Within phonons alone in PBEsol, at 300 K, NdSb (Fm-3m) is found to have a mean free path of electrons at 300 K of 26.7 nm. tetragonal Sc2Ni6C (P4/mmm) was studied in r2SCAN, for the best-conducting or the mean polarisation (remark: above a zero of ε1 at 0.56 eV that is too damped to count), where its energy of the lowest plasmon for the best-conducting or the mean polarisation equals 10.86 eV. Sr3WO6 (P21/c) was studied in r²SCAN, where its lattice thermal conductivity along a at 300 K by the Boltzmann equation in r2SCAN equals 1.64 W/(m K), its lattice thermal conductivity along b at 300 K by the Boltzmann equation in r2SCAN equals 1.61 W/(m K), its lattice thermal conductivity along c at 300 K by the Boltzmann equation in r2SCAN equals 1.68 W/(m K), its free path beyond which half of the heat is carried at 300 K by the Boltzmann equation in r2SCAN equals 12.7 nm, its mean lattice thermal conductivity with one isotope of each element at 300 K by the Boltzmann equation in r2SCAN equals 1.69 W/(m K) and its share of the heat-carrying phonons' scattering that is by four-phonon collisions at 300 K by the Boltzmann equation in r2SCAN equals 17.5 %. Within r²SCAN, tetragonal MgCdTe2 (P-4m2) is found to have a net magnetic moment of 0.00 μB per atom.